Simulation summary

Within DFT (PBEsol), YInSe2S in Cc is found to have a hole mass (harmonic mean over directions) of 0.495 m_e, a shear modulus (Hill average) of 17.02 GPa, a Young's modulus (Hill average) of 46.75 GPa, a highest zone-centre vibration of the computed cell of 302.8 cm⁻¹, an energy of mixing from YInSe3 and YInS3 in the R3c structure of 1.046 meV/atom and a Poisson's ratio (Hill average) of 0.373.
GaBP2 in Pmc21 was studied in MS1, where its hole mass (harmonic mean over directions) equals 0.330 m_e.
ordered In0.5Al0.5P0.5Sb0.5 in #6 was studied in revTPSS (remark: doubtful: the gap is so narrow that the bands may be inverted), where its hole mass (harmonic mean over directions) equals 0.368 m_e.
MgZnSn2As4 in Pc was studied in PBEsol+U (remark: doubtful: the gap is so narrow that the bands may be inverted), where its hole mass (harmonic mean over directions) equals 0.086 m_e.
Within BEEF-vdW, In3Ga3AlP7 in R3m is found to have a hole mass (harmonic mean over directions) of 0.217 m_e.
Within r2SCAN meta-GGA, TiCaLi2O4 in #121 is found to have a hole mass (harmonic mean over directions) of 3.070 m_e.
Within mTASK, AlHgSeBr in #8 is found to have a hole mass (harmonic mean over directions) of 1.307 m_e.
Within DFT (PBEsol), RbPtO6Cl in P312 (remark: doubtful) is found to have a hole mass (harmonic mean over directions) of 5.759 m_e.
Within DFT-LDA, Ba4AsSe2F in P2/m is found to have a hole mass (harmonic mean over directions) of 0.344 m_e.
ordered Sn2.5Ge0.5C2 in #82 was studied in r2SCAN meta-GGA, where its hole mass (harmonic mean over directions) equals 0.109 m_e.
HfBa2S2Te2 in #139 was studied in MGGAC, where its hole mass (harmonic mean over directions) equals 0.396 m_e.
In3NbS4 in I-43m was studied in r2SCAN meta-GGA, where its hole mass (harmonic mean over directions) equals 1.517 m_e.
AgLi4Cl5 in #160 was studied in vdW-DF-C09, where its hole mass (harmonic mean over directions) equals 2.217 m_e.
AgCuBaO2 in #15 was studied in r²SCAN+rVV10, where its hole mass (harmonic mean over directions) equals 0.889 m_e and its energy of mixing from BaCu2O2 and BaAg2O2 in the I41/amd structure equals -11.80 meV/atom.
Within r2SCAN meta-GGA, ordered In0.25Al0.75P0.5Sb0.25As0.25 in #8 is found to have a hole mass (harmonic mean over directions) of 0.305 m_e, a highest zone-centre vibration of the computed cell of 389.8 cm⁻¹ and an energy of mixing from InAl3P2Sb2 and InAl3P2As2 in the Cmm2 structure of 12.47 meV/atom.
CsNa2ScP2O8 in P-3m1 was studied in DFT (PBEsol) (remark: doubtful), where its hole mass (harmonic mean over directions) equals 2.519 m_e.
AgSrPO4 in #63 was studied in SOGGA11, where its hole mass (harmonic mean over directions) equals 1.631 m_e.
ordered K2S0.5Se0.5 in #166 was studied in EV93 (remark: doubtful), where its hole mass (harmonic mean over directions) equals 3.552 m_e.
Within HLE16, ordered BeZnTe0.5Se1.5 in #5 is found to have a hole mass (harmonic mean over directions) of 0.443 m_e.
SrB2SiO6 in R-3 was studied in DFT (PBEsol) (remark: doubtful), where its hole mass (harmonic mean over directions) equals 2.328 m_e.
ordered Ba2InAl0.5Ga0.5O5 in #44 was studied in r2SCAN meta-GGA (remark: doubtful), where its hole mass (harmonic mean over directions) equals 0.715 m_e and its energy of mixing from Ba2InGaO5 and Ba2InAlO5 in the Ima2 structure equals -0.414 meV/atom.
Within HLE17, TiRhBi in F-43m is found to have a hole mass (harmonic mean over directions) of 0.758 m_e.
ordered Mg0.2Cd0.4Zn0.4Se in #44 was studied in DFT (PBEsol), where its hole mass (harmonic mean over directions) equals 0.266 m_e, its shear modulus (Hill average) equals 19.11 GPa, its Young's modulus (Hill average) equals 51.43 GPa, its Poisson's ratio (Hill average) equals 0.346 and its longitudinal speed of sound in a polycrystal equals 3.994 km/s.
Within PBEsol+D3, BeMgCd2Te3Se in Cm is found to have a hole mass (harmonic mean over directions) of 0.282 m_e.